With PBEsol ΔSCF on r²SCAN+rVV10 geometries, we obtain for a surface Ta atom (bonded to 10 Ta, and to Ga of the adsorbate; level with the adsorbate-free surface's top heavy atom; one of 3 alike) beside the adsorbed product of the step GaMe3 → GaMe2* + Me* on clean Ta(110) (coverage 0.81 × 10¹⁴ cm⁻²) (remark: its lab check passed, but had no case like this; the product may have lower forms) a Ta 4f7/2 core-level binding energy (CLBE, Fermi-level reference, aligned to one measured peak) of 21.95 eV and a binding energy offset of the tantalum 4f7/2 photoemission peak from the substrate's own peak of 0.38 eV.

Calculations on N on O's site next to Zr on La's site in hexagonal La2O3 (P-3m1) (charge 0, at a 4-fold site of O, C3v symmetry, local vibrational mode: the 2nd highest of 2, mostly of atoms other than the defect's N) with RPBE at r²SCAN's lattice (remark: its lab check passed, but had no case like this; may lie within the host's longitudinal optical band) yield a wave number within the harmonic approximation of 552 cm⁻¹.

Calculations on randomly placed S atoms on Ir sites in Ir (Fm-3m) (5.8 per 100 lattice sites) with PBEsol (remark: not fully relaxed) yield an electronic density of states at the Fermi energy, N(EF) of 0.90 states/(eV atom).

With RPBE ΔSCF on r²SCAN+rVV10 geometries, we obtain for an O atom (bonded to O, and to 2 Cu of the surface) of intact adsorbed HO2 on clean Cu(111) (coverage 1.14 × 10¹⁴ cm⁻²) (remark: at best metastable, as a reacted form is lower) an O 1s core-level binding energy (CLBE, Fermi-level reference, aligned to one measured peak) of 530.68 eV.

Calculations on a Ga atom (neighbours O at 1.84, 1.86 and 1.91 Å; H at 1.58 Å; nearest metal Zn at 2.96 Å; 1.58 Å from the defect) at an O vacancy holding one H (charge +1; as H on metal; the missing O was bonded to 1 Ga and 3 Zn; nearest metals Ga at 1.7 Å, Zn at 2.2 Å, Zn at 2.3 Å, Zn at 2.6 Å and Zn at 3.4 Å) in amorphous GaZnO_x (Ga/Zn = 1/2) with r²SCAN (remark: not checked against measurements; a learned potential made the glass; without the cell's charged background, about 0.2 eV higher per unit of positive charge; with the core hole its sign may differ) yield an initial-state chemical shift of the Ga 1s binding energy from its mean in the defect-free film of 0.23 eV and an initial-state ΔBE(Ga 1s) vs. the same atom without the defect of 0.28 eV.

With LAK on r²SCAN geometries, we obtain for an O atom (bonded to 1 In and 2 Ga; 3.37 Å from the defect) at an O vacancy (charge 0; the missing O was bonded to 1 In and 2 Ga; nearest metals Ga at 1.6 Å, Ga at 2.1 Å, In at 2.2 Å, Ga at 3.0 Å and Ga at 3.3 Å) in amorphous InGaO_x (In/Ga = 1/5) (remark: such values missed their lab check; a learned potential made the glass) a ¹⁷O quadrupolar coupling constant C_Q of 4.65 MHz.

With PBEsol, we obtain for the band of the Si-O stretch of OH bonded to Si (the higher in wavenumber of 2 such; one mode per cell) at the reacting site before the step Al-O-H* + Hf(NMe2)4 → Al-O-Hf(NMe2)3* + HNMe2 (earlier: AlMe3 monomer binds at O-H and loses Me as CH4, then H2O replaces the grafted group's Me with OH, releasing CH4 (twice)) on low-cristobalite SiO2(101) (single-silanol coverage: 4.9 nm⁻²) (A_cell = 1.6 nm²) (remark: not checked against measurements) an out-of-plane IR intensity per cell of 32 km/mol.

Calculations on an extra Co atom in amorphous Ta3N5 (charge +2, Fermi level at mid-gap, mean over cells' lowest sites) with r²SCAN (remark: not checked against measurements; a learned potential made the glass; the glass settled further in some cells) yield a formation energy in the Co-rich limit (bulk Co reference) of -0.97 eV and an insertion energy relative to an isolated Co atom of -5.59 eV.